[HSE06] F interstitial near the amorphous HfO2/amorphous InGaZn4O7 interface, within amorphous InGaZn4O7, 0.4 Å off interface 2, attached to 2 Hf in charge state q = +1, to 1 Hf in charge state q = -1 (remark: one site in one model; the defect moves or rebonds away from this site): integrated spin density in charge state 0 = 1 Bohr magnetons, nearest-neighbor distance of the F atom, to Hf, charge state 0 = 2.080 angstrom, net atomic charge on the F atom from IAO population analysis, charge state 0 = -0.54 e, maximum on-site spin moment from Hirshfeld partitioning, on O, charge state 0 = 0.63 Bohr magnetons
[HSE06] an O vacancy with added N near the interface of Al2O3 on 4H-SiC(0001), 0.8 Å into the amorphous Al2O3 from interface 1, the Si face, (0001), of 4H-SiC against Al2O3 (remark: one site in one model): integrated spin density in charge state 0 = 1 Bohr magnetons, nearest-neighbor distance of the N atom, to Si, charge state 0 = 1.750 angstrom, net atomic charge on the N atom from IAO population analysis, charge state 0 = -0.70 e, maximum on-site spin moment from Hirshfeld partitioning, on N, charge state 0 = 0.74 Bohr magnetons
[HSE06] substitutional C on the Si site with added H near the SiO2/4H-SiC{0001} interface, depth 1.4 Å in the 4H-SiC, SiO2 on C-face (000-1), interface 2 (remark: one site in one model; its depth differs with its charge): integrated spin density in charge state +2 = 1 Bohr magnetons, maximum on-site spin moment from Hirshfeld partitioning, on C, charge state +2 = 0.43 Bohr magnetons
[HSE06] an O vacancy near the interface of orthorhombic Hf0.5Zr0.5O2(100) on amorphous Al2O3, 3.4 Å into the amorphous Al2O3 from interface 1, at a site bonded to 3 Al (remark: one site in one model; the defect moves or rebonds away from this site): integrated spin density in charge state +2 = 0.00 Bohr magnetons, shortest Al–Al internuclear distance across the vacancy with defect charge q = +2 = 2.91 angstrom
[HSE06] H atom in an interstitial position near the boundary between orthorhombic HfO2(100) and amorphous SiO2, d = 2.8 Å from interface 2 into a-SiO2, bonding: 1 O (q = +1), 1 Hf + 1 Si (q = -1) (remark: one site in one model; its depth differs with its charge): integrated spin density in charge state +1 = 0.00 Bohr magnetons, nearest-neighbor distance of the H atom, to O, charge state +1 = 0.964 angstrom, net atomic charge on the H atom from IAO population analysis, charge state +1 = 0.43 e
[HSE06] interstitial Co inside the layer of free-standing monolayer InSe (remark: such sites, shapes and spins missed their lab check): total spin magnetization for charge state 0 = 1 Bohr magnetons, nearest-neighbour Co–In distance in charge state 0 = 2.65 angstrom, Bader net charge on cobalt in charge state 0 = -0.24 e, nearest-neighbour Co–In distance in charge state -1 = 2.55 angstrom, Bader net charge on cobalt in charge state -1 = -0.36 e
[HSE06] near-interface V_Si at SiO2/relaxed Si0.25Ge0.75(001), at a depth of 0.2 Å in amorphous SiO2 from interface 1, with 2 O and 2 Si nearest neighbors (remark: one site in one model; the defect moves or rebonds away from this site): integrated spin density in charge state -1 = 1 Bohr magnetons, shortest distance between neighbouring atoms across the vacancy, O-Si, charge state -1 = 1.61 angstrom, maximum on-site spin moment from Hirshfeld partitioning, on Si, charge state -1 = 0.53 Bohr magnetons
[HSE06-D3(BJ) on r2SCAN+rVV10 geometries] one molecule of NO on a freestanding graphene monolayer missing one six-membered ring, with one hydrogen atom on each of the 6 pore-edge atoms, chemisorbed (remark: bonds of the sheet break open; the molecule pulls one of the sheet's atoms from its place; one such state, which may not be the lowest): total spin moment Ms = 1 Bohr magnetons
[HSE06] a Si vacancy with added 3 H near the interface of Si3N4 on Si(001), 1.2 Å into the Si from interface 1 (remark: one site in one model): integrated spin density in charge state 0 = 1 Bohr magnetons, maximum on-site spin moment from Hirshfeld partitioning, on Si, charge state 0 = 0.49 Bohr magnetons
[HSE06] single oxygen vacancy flanked by 2 N that substitute for 2 O, near the interface of amorphous Al2O3 on amorphous InGaZnO4, a-InGaZnO4 side of interface 1, d = 0.2 Å (remark: one site in one model; involves a charge at which two N have bonded as N2 or its anion): integrated spin density in charge state +6 = 0.00 Bohr magnetons
[HSE06] interstitial H near the interface of Al2O3 on cation-terminated In0.5Ga0.5As(001), 0.1 Å into the amorphous Al2O3 from interface 1, the upper cation-terminated (001) face of In0.5Ga0.5As against Al2O3, bonded to 1 O at charge +1, bonded to 1 O at charge -1 (remark: one site in one model): integrated spin density in charge state +1 = 0.00 Bohr magnetons, nearest-neighbor distance of the H atom, to O, charge state +1 = 0.975 angstrom, net atomic charge on the H atom from IAO population analysis, charge state +1 = 0.41 e
[HSE06] O vacancy with added H and OH near the interface of GeO2 on Ge(001), a-GeO2 side of interface 1, d = 0.4 Å (remark: one site in one model): integrated spin density in charge state +2 = 0.00 Bohr magnetons
[HSE06] O-vacancy defect close to the HfO2-on-InP(001) interface (InP termination: In), 2.1 Å into the amorphous HfO2 from interface 1, the upper cation-terminated (001) face of InP against HfO2, at a site bonded to 3 Hf (remark: one site in one model): integrated spin density in charge state +2 = 0.00 Bohr magnetons, shortest Hf–Hf internuclear distance across the vacancy with defect charge q = +2 = 3.58 angstrom
[HSE06] a Ga vacancy near the interface of SiO2 on the polar faces of GaN, 3.9 Å into the GaN from interface 2, the N face, (000-1), of GaN against SiO2, at a site bonded to 4 N (remark: one site in one model; the defect moves or rebonds away from this site): integrated spin density in charge state +4 = 1 Bohr magnetons, shortest N–N internuclear distance across the vacancy with defect charge q = +4 = 1.26 angstrom, maximum on-site spin moment from Hirshfeld partitioning, on N, charge state +4 = 0.76 Bohr magnetons
[HSE06] Si vacancy near the interface of ZrO2/SiO2 on (001)-oriented Si, SiO2/Si(001) interface 1 at the upper face of the Si, 7.2 Å deep in Si, site with Si coordination number 4 (remark: one site in one model): integrated spin density in charge state 0 = 0.00 Bohr magnetons, shortest Si–Si internuclear distance across the vacancy with defect charge q = 0 = 2.98 angstrom
[HSE06] •N≡Ga3 dangling bond with an added F, near the interface of Si3N4 on polar-face GaN, N-face GaN(000-1)/Si3N4, interface no. 2, 1.0 Å on the GaN side (remark: one site in one model): integrated spin density in charge state 0 = 0.00 Bohr magnetons, nearest-neighbor distance of the F atom, to N, charge state 0 = 1.439 angstrom, net atomic charge on the F atom from IAO population analysis, charge state 0 = -0.23 e
[HSE06] V_O + N near the interface of amorphous Al2O3 on beta-Ga2O3(-201), a-Al2O3 side of interface 1, d = 1.1 Å (remark: one site in one model): integrated spin density in charge state +1 = 0.00 Bohr magnetons, nearest-neighbor distance of the N atom, to O, charge state +1 = 1.543 angstrom, net atomic charge on the N atom from IAO population analysis, charge state +1 = -0.67 e
[HSE06] interstitial H near the interface of amorphous HfO2 on amorphous Al2O3, 1.0 Å into the amorphous Al2O3 from interface 1, bonded to 1 O at charge +1, bonded to 1 Al + 1 Hf at charge -1 (remark: one site in one model): integrated spin density in charge state -1 = 0.00 Bohr magnetons, nearest-neighbor distance of the H atom, to Al, charge state -1 = 1.868 angstrom, net atomic charge on the H atom from IAO population analysis, charge state -1 = -0.28 e
[HSE06] H interstitial near the interface of pseudomorphic Al0.5Ga0.5N with GaN(0001), 5.1 Å into GaN from interface 2, N face (000-1) of GaN against Al0.5Ga0.5N, bonded to 1 N at charge +1 and to 3 Ga at charge -1 (remark: one site in one model): integrated spin density in charge state 0 = 1 Bohr magnetons, net atomic charge on the H atom from IAO population analysis, charge state 0 = 0.05 e, maximum on-site spin moment from Hirshfeld partitioning, on H, charge state 0 = 0.36 Bohr magnetons
[HSE06] Si-Si + S complex at a regular bond near the SiO2/Si(001) interface, a-SiO2 side of interface 2, d = 0.2 Å (remark: one site in one model): integrated spin density in charge state +2 = 0.00 Bohr magnetons, nearest-neighbor distance of the S atom, to Si, charge state +2 = 2.246 angstrom, net atomic charge on the S atom from IAO population analysis, charge state +2 = -0.19 e
[HSE06] SiO2 on Si0.75Ge0.25(110) pseudomorphic to Si, Si dangling bond (backed by three Si, a centre of the Pb family) with added Cl near the interface, in the Si0.75Ge0.25, 1.0 Å away from interface 1 (remark: one site in one model): integrated spin density in charge state 0 = 0.00 Bohr magnetons, nearest-neighbor distance of the Cl atom, to Si, charge state 0 = 2.066 angstrom, net atomic charge on the Cl atom from IAO population analysis, charge state 0 = -0.27 e
[HSE06] tungsten substituting for gallium near the interface of amorphous Al2O3 on amorphous InGa3Zn2O8, 0.6 Å deep in the a-InGa3Zn2O8 layer measured from interface 1, bonded to 4 O (remark: one site in one model): integrated spin density in charge state +3 = 0.00 Bohr magnetons, nearest-neighbor distance of the W atom, to O, charge state +3 = 1.721 angstrom, net atomic charge on the W atom from IAO population analysis, charge state +3 = 1.95 e
[HSE06] Mo-site Si paired with a neighbouring S vacancy in free-standing ML 2H-MoS2 (remark: such sites, shapes and spins missed their lab check): total spin magnetization for charge state +1 = 1 Bohr magnetons, nearest-neighbour Si–S distance in charge state +1 = 2.19 angstrom, Bader net charge on silicon in charge state +1 = 2.28 e, total spin magnetization for charge state 0 = 0.0 Bohr magnetons, nearest-neighbour Si–S distance in charge state 0 = 2.22 angstrom, Bader net charge on silicon in charge state 0 = 2.34 e
[HSE06] As-vacancy defect close to the Al2O3-on-GaAs(001) interface (GaAs termination: Ga), distance into GaAs from interface 1 of 4.7 Å, interface 1 being the upper (001) face of GaAs with cation termination, against Al2O3, neighbours 4 Ga (remark: one site in one model): integrated spin density in charge state +3 = 0.00 Bohr magnetons, shortest Ga–Ga internuclear distance across the vacancy with defect charge q = +3 = 4.79 angstrom
[HSE06] O vacancy decorated with 2 H atoms near the amorphous La2O3/amorphous SiO2 interface, a-La2O3 side of interface 1, d = 0.5 Å (remark: one site in one model; its depth differs with its charge): integrated spin density in charge state 0 = 0.00 Bohr magnetons
[HSE06] germanium vacancy (V_Ge) near the interface of SiO2 with (001)-oriented Si0.5Ge0.5 biaxially strained to match silicon, 4.9 Å deep in Si0.5Ge0.5 from interface 1, site coordinated by 2 Ge and 2 Si (remark: one site in one model): integrated spin density in charge state -1 = 1 Bohr magnetons, shortest distance between neighbouring atoms across the vacancy, Si-Ge, charge state -1 = 2.87 angstrom, maximum on-site spin moment from Hirshfeld partitioning, on Ge, charge state -1 = 0.23 Bohr magnetons
[HSE06] N on O's site with added H near the interface of amorphous Al2O3 on amorphous InGaZn4O7, 0.3 Å into the amorphous Al2O3 from interface 1 (remark: one site in one model): integrated spin density in charge state 0 = 0.00 Bohr magnetons
[HSE06] interstitial H near the interface of amorphous Al2O3 on ZnO(11-20), 2.3 Å into ZnO from interface 1, charge +1 configuration bonded to 1 O, charge -1 configuration bonded to 2 Zn (remark: one site in one model): integrated spin density in charge state -1 = 0.00 Bohr magnetons, nearest-neighbor distance of the H atom, to Zn, charge state -1 = 1.608 angstrom, net atomic charge on the H atom from IAO population analysis, charge state -1 = -0.59 e
[HSE06] a Si dangling bond (backed by two N and one O) with added S near the interface of SiO2 on Si3N4, 0.7 Å into the amorphous Si3N4 from interface 2 (remark: one site in one model): integrated spin density in charge state 0 = 1 Bohr magnetons, nearest-neighbor distance of the S atom, to Si, charge state 0 = 2.086 angstrom, net atomic charge on the S atom from IAO population analysis, charge state 0 = -0.19 e, maximum on-site spin moment from Hirshfeld partitioning, on S, charge state 0 = 0.77 Bohr magnetons
[HSE06] C on Ga's site with added H near the interface of Al2O3 on GaN(0001), 1.3 Å into the GaN from interface 1, the Ga face, (0001), of GaN against Al2O3 (remark: one site in one model; the passivant doesn't stay bonded at the defect; its depth differs with its charge): integrated spin density in charge state +2 = 0.00 Bohr magnetons
[HSE06] Si dangling bond backed by Si_2O, with added OH, in the interface region of HfSiO4 on a Si(001) substrate, d = 0.6 Å into Si, interface 2: lower Si(001)/HfSiO4 (remark: one site in one model): integrated spin density in charge state 0 = 0.00 Bohr magnetons
[HSE06] Co on Zr's site in free-standing monolayer 1T-ZrS2 (remark: such sites, shapes and spins missed their lab check): total spin magnetization for charge state -2 = 3 Bohr magnetons, nearest-neighbour Co–S distance in charge state -2 = 2.56 angstrom, Bader net charge on cobalt in charge state -2 = 1.08 e